When the initial uptake of MoO2Cl2 after the inhibitor butylphosphonic acid (100 Pa; a layer with a one-molecule gap in each cell wherever it stays) on clean Mo(110) compared with amorphous TiO2 with an OH density of 4.1 nm⁻² (precursor pressure at the surface 10 Pa) is calculated with transition-state theory on r²SCAN+rVV10 (no better than guessing on published processes) (remark: this method missed its lab check on sticking probabilities; first steps on ideal surfaces, not a film's selectivity; one patch of a glass that a learned potential made; this approach missed its lab check on selectivity), the log10 of the uptake rate on Mo(110) over that on TiO2 (250 °C) is 4.1.